First-principles data

PBE gives monoclinic CuNi2F6 [C2/m] an energy of formation of -1.60 eV per atom.